{"formula": "indium zinc oxide (amorphous, 2 In per 1 Zn)", "case": "O atom (bonded to 3 In and 1 Zn; 3.26 Å from the defect) at an O vacancy holding one H (charge +1; as H on metal; the missing O was bonded to 3 In and 1 Zn; nearest metals Zn at 2.2 Å, In at 2.2 Å, In at 2.3 Å, In at 2.3 Å and Zn at 3.4 Å)", "xc": "r2SCAN", "remark": "such values missed their lab check; a learned potential made the glass", "¹⁷O quadrupolar coupling constant C_Q [MHz]": -2.02, "quadrupolar asymmetry": 0.82}
{"formula": "amorphous InGaZnO4", "case": "O atom (bonded to 2 In, 1 Ga and 1 Zn; 2.31 Å from the defect) at interstitial H (charge +1; as a hydroxyl; nearest metals Zn at 2.4 Å, Ga at 2.5 Å, In at 2.8 Å, In at 2.9 Å and Zn at 2.9 Å)", "xc": "LAK on r2SCAN geometries", "remark": "such values missed their lab check; a learned potential made the glass; includes a lasting rearrangement of the glass", "¹⁷O quadrupolar coupling constant C_Q [MHz]": -3.27}
{"formula": "amorphous In-Ga-Zn-O (In:Ga:Zn = 10:1:1)", "case": "O atom (bonded to 3 In and 1 Zn at 2.06 to 2.36 Å), non-defective cell, melt-quench realization 3", "xc": "LAK on r2SCAN geometries", "remark": "such values missed their lab check; a learned potential made the glass", "¹⁷O quadrupolar coupling constant C_Q [MHz]": -2.25}
{"formula": "amorphous In-Ga-Zn-O (In:Ga:Zn = 3:1:2)", "case": "O atom (bonded to 3 In and 1 Zn at 1.95 to 2.31 Å), non-defective cell, melt-quench realization 5", "xc": "LAK on r2SCAN geometries", "remark": "such values missed their lab check; a learned potential made the glass", "¹⁷O quadrupolar coupling constant C_Q [MHz]": 2.14}
{"formula": "amorphous In-Ga-Zn-O (In:Ga:Zn = 1:3:6)", "case": "O atom (bonded to 1 In, 1 Ga and 2 Zn at 1.85 to 2.23 Å), non-defective cell, melt-quench realization 2", "xc": "r2SCAN with semicore states", "remark": "such values missed their lab check; a learned potential made the glass", "¹⁷O quadrupolar coupling constant C_Q [MHz]": 4.07}
{"formula": "amorphous In-Ga-Zn oxide (In:Ga:Zn = 5:1:6)", "case": "O atom (bonded to 2 In and 1 Ga at 1.83 to 2.19 Å), defect-free, quenched sample 2", "xc": "HSE06 on r2SCAN geometries", "remark": "such values missed their lab check; a learned potential made the glass", "¹⁷O quadrupolar coupling constant C_Q [MHz]": 4.87}
{"formula": "amorphous In-Ga-Zn oxide (In:Ga:Zn = 2:1:1)", "case": "O atom (of a hydroxyl; neighbours Ga at 1.98 Å (which has 4 O), Zn at 2.26 Å (5 O), In at 2.28 Å (6 O); H at 1.016 Å; 1.02 Å from the defect) at interstitial H (charge +1; as a hydroxyl; nearest metals Ga at 2.3 Å, Zn at 2.5 Å, In at 2.7 Å, Ga at 2.7 Å and Zn at 2.8 Å)", "xc": "r2SCAN", "remark": "such values missed their lab check; a learned potential made the glass", "¹⁷O quadrupolar coupling constant C_Q [MHz]": 4.49, "quadrupolar asymmetry": 0.58}
{"formula": "amorphous In-Ga-Zn oxide (In:Ga:Zn = 1:1:2)", "case": "O atom (bonded to 2 In and 2 Zn; 3.79 Å from the defect) at interstitial H (charge -1; as a hydroxyl; nearest metals Zn at 2.4 Å, Zn at 2.4 Å, Zn at 2.5 Å, Ga at 2.8 Å and In at 3.0 Å)", "xc": "r2SCAN", "remark": "such values missed their lab check; a learned potential made the glass; it may ionize in a larger cell; metals trap two of the electrons, and in HSE06 such forms are almost never as stable as charge +1", "¹⁷O quadrupolar coupling constant C_Q [MHz]": -1.94, "quadrupolar asymmetry": 0.59}
{"formula": "amorphous In-Ga-Zn oxide (In:Ga:Zn = 1:3:2)", "case": "O atom (bonded to 3 Ga and 1 Zn; 3.08 Å from the defect) at an O vacancy holding one H (charge +1; as H on metal; the missing O was bonded to 1 Ga and 3 Zn; nearest metals Ga at 1.7 Å, Zn at 2.1 Å, Zn at 2.1 Å, Zn at 2.3 Å and Ga at 3.0 Å)", "xc": "HSE06 on r2SCAN geometries", "remark": "such values missed their lab check; a learned potential made the glass", "¹⁷O quadrupolar coupling constant C_Q [MHz]": -3.09}
{"formula": "amorphous In-Ga-Zn-O (In:Ga:Zn = 1:1:4)", "case": "O atom (neighbours Zn at 1.97 Å (which has 3 O), Ga at 1.97 Å (5 O), Zn at 2.03 Å (4 O), In at 2.19 Å (6 O); 2.66 Å from the defect) at an O vacancy holding one H (charge -1; as H on metal; the missing O was bonded to 1 Ga and 2 Zn; nearest metals Zn at 1.6 Å, Zn at 1.7 Å, Zn at 2.1 Å, Zn at 2.2 Å and Zn at 3.3 Å)", "xc": "r2SCAN", "remark": "such values missed their lab check; a learned potential made the glass; it may ionize in a larger cell; metals trap two of the electrons, and in HSE06 such forms are almost never as stable as charge +1; includes a lasting rearrangement of the glass", "¹⁷O quadrupolar coupling constant C_Q [MHz]": -2.52, "quadrupolar asymmetry": 0.38}
{"formula": "amorphous-phase In₂O₃", "case": "O atom (bonded to 3 In; 3.50 Å from the defect) at interstitial H (charge +1; as a hydroxyl; nearest metals In at 2.7 Å, In at 2.7 Å, In at 2.7 Å, In at 2.8 Å and In at 2.9 Å)", "xc": "r2SCAN", "remark": "such values missed their lab check; a learned potential made the glass", "¹⁷O quadrupolar coupling constant C_Q [MHz]": 3.39, "quadrupolar asymmetry": 0.77}
{"formula": "indium gallium oxide (amorphous, 1 In per 1 Ga)", "case": "O atom (bonded to 1 In and 2 Ga; 3.52 Å from the defect) at interstitial H (charge +1; as a hydroxyl; nearest metals In at 2.6 Å, Ga at 2.8 Å, In at 2.8 Å, Ga at 3.0 Å and Ga at 3.0 Å)", "xc": "LAK on r2SCAN geometries", "remark": "such values missed their lab check; a learned potential made the glass", "¹⁷O quadrupolar coupling constant C_Q [MHz]": 4.64}